DFT results

r2SCAN run on AlCo₅ [Cmmm, orthorhombic] finished: shear modulus G = 78.4 GPa, elastic modulus = 206 GPa, negative ratio of transverse to axial strain = 0.32, density = 7.92 g cm⁻³, incompressibility K = 187 GPa, universal anisotropy index (5G_V/GR + KV/KR − 6) = 3.9
r2SCAN run on Al₅Rh₂Zr [I4/mmm, tetragonal] finished: ε2^inter(3 eV) = 15, ε2^inter(5 eV) = 11
r2SCAN run on MgScHfS4 [Imma] finished: hyperbolic spectral bandwidth Δ(ħω) = 0.17 eV, interband ε2 averaged over 800–2500 nm = 1.7
HSE06 run on PuIn₂KBr₆ [R3, rhombohedral] finished: calculated min. direct gap = 2.91 eV
r2SCAN+rVV10 run on C16H20O3S [Cc] finished: atomic volume = 9.0 Å³ per atom
r2SCAN+U run on CaNi₃P₄O₁₄ [P2₁/c, monoclinic] finished: linear pressure coefficient of Eg = 15.7 meV/GPa, calculated hydrostatic deformation potential of the gap (dE_g/dlnV) = -1.71 eV, calculated rate of change of the minimum vertical gap with the natural logarithm of volume = -1.44 eV, logarithmic derivative of the magnetic moment with respect to volume = 0.00, incompressibility K = 109 GPa
r2SCAN+U run on V₁₂O₂₉ [P1̄, triclinic] finished: linear pressure coefficient of Eg = -20.6 meV/GPa, calculated hydrostatic deformation potential of the gap (dE_g/dlnV) = 1.37 eV, calculated rate of change of the minimum vertical gap with the natural logarithm of volume = 0.97 eV, logarithmic derivative of the magnetic moment with respect to volume = -0.26, incompressibility K = 66.4 GPa
r2SCAN+U+rVV10 run on Ta2VF12 [P-1] finished: mean V spin magnetic moment including the spin polarization it induces = 3 μB
r2SCAN run on ReNa₃F₈ [I4/mmm, tetragonal] finished: Néel temperature = 2.7 K, magnetic ordering temperature in the mean-field approximation = 6.2 K, TCW = -6.6 K, magnon bandwidth W = 1.6 meV, maximum spin wave speed c_max = 0.92 km s⁻¹
r2SCAN run on Sn₂InCo₃ [P6/mmm, hexagonal] finished: ΔHf = 0.03 eV atom⁻¹
r2SCAN+rVV10 run on ordered MgTe₀.₅Se₀.₅ [I4̄2d, tetragonal] finished: splitting of the top two valence bands = 0.04 eV
r2SCAN run on InCoMg₂ [Cmcm, orthorhombic] finished: 3d-projected electron count per Co site in the occupied bands = 7.9, centroid of the occupied Co 3d PDOS (EF = 0) = -2.15 eV, 5s-projected electron count per In site in the occupied bands = 1.5, centroid of the occupied In 5s PDOS (EF = 0) = -5.87 eV, 5p-projected electron count per In site in the occupied bands = 3.2, centroid of the occupied In 5p PDOS (EF = 0) = -2.62 eV